alpha-quartz SiO2 (space group P3221), Nb on Si's site, net spin 2 μB at charge -1 and 1 μB at charge -2 by DFT (r2SCAN) (remark: a lower electronic state was found; one vibration describes it poorly; such values missed their lab check) => Huang Rhys factor (charge -1, from the geometry of charge -2) 68, effective phonon energy (charge -1, along the -1/-2 configuration coordinate) 45 meV, effective phonon energy (charge -2, along the -1/-2 configuration coordinate) 41 meV, emission width at 0 K (hole capture at charge -2) 0.54 eV
monoclinic HfO2 (space group P21/c), S on O's site, on the O site with 3 Hf neighbours at a mean 2.08 Å, net spin 0 μB at charge +6 and 1 μB at charge +5, in a metastable form at charge +6 by hybrid DFT (HSE06) (remark: it has rearranged away from the named sites; the same atoms are lower as another defect; one charge is never the lowest (negative U); an unsure charge correction; one vibration describes it poorly; such values missed their lab check) => Huang Rhys factor (charge +6, from the geometry of charge +5) 56, effective phonon energy (charge +6, along the +6/+5 configuration coordinate) 36 meV, Huang Rhys factor (charge +5, from the geometry of charge +6) 70, effective phonon energy (charge +5, along the +6/+5 configuration coordinate) 36 meV
beta-silicon nitride (space group P63/m), Ir_Si, spin-polarized, total moment 1 μB at charge state -2 and 0 μB at charge state -3, not the lowest-energy structure but a metastable one at charge state -2 by hybrid DFT (HSE06) (remark: the spin is unsure; one vibration describes it poorly; such values missed their lab check) => Huang Rhys factor (charge -2, from the geometry of charge -3) 50, effective phonon energy (charge -2, along the -2/-3 configuration coordinate) 26 meV, Huang Rhys factor (charge -3, from the geometry of charge -2) 20, effective phonon energy (charge -3, along the -2/-3 configuration coordinate) 47 meV, emission width at 0 K (hole capture at charge -3) 0.49 eV